{"formula": "F5LiSi", "sg": "C2/c, No. 15", "xc": "DFT (r2SCAN)", "electric field gradient V_zz at Li [×10²¹ V/m²]": 0.052, "η of the EFG at Li": 0.20, "magnitude of C_Q(Li) [MHz]": 0.050, "highest Li NQR frequency [MHz]": 0.025, "electric field gradient V_zz at Si [×10²¹ V/m²]": 5.81, "η of the EFG at Si": 0.14}
{"formula": "C2H7N7", "sg": "Pnma, No. 62", "xc": "r2SCAN+rVV10", "elastic tensor component C11 [GPa]": 28.4, "elastic tensor component C12 [GPa]": -0.2, "elastic tensor component C13 [GPa]": 26.8, "elastic tensor component C22 [GPa]": 21.0, "elastic tensor component C23 [GPa]": 2.5, "elastic tensor component C33 [GPa]": 49.6}
{"formula": "Zn2Si2SbAs3", "sg": "C2", "xc": "DFT (r2SCAN)", "elastic tensor component C46 [GPa]": 0.6}
{"formula": "Ag7Sr2", "sg": "Cmcm, No. 63", "xc": "DFT (r2SCAN)", "atomic volume [A^3/atom]": 21.9}
{"formula": "Heusler AlRu2Ta", "xc": "DFT (r2SCAN)", "mean net atomic charge of Ru from Bader analysis [e]": -1.64, "mean net atomic charge of Ta from Bader analysis [e]": 1.41, "mean net atomic charge of Al from Bader analysis [e]": 1.88}
{"formula": "Co2CuY4", "sg": "Cm, No. 8", "xc": "DFT (r2SCAN)", "atomic volume [A^3/atom]": 23.4}
{"formula": "CuC12N4H8Br2", "sg": "P-1, No. 2", "xc": "r2SCAN+rVV10", "net spin moment [Bohr magnetons per atom]": 0.04}
{"formula": "β-lead(II) tellurite", "xc": "DFT (r2SCAN)", "mean net atomic charge of Pb from Bader analysis [e]": 1.45, "mean net atomic charge of Te from Bader analysis [e]": 2.29, "mean net atomic charge of O from Bader analysis [e]": -1.24}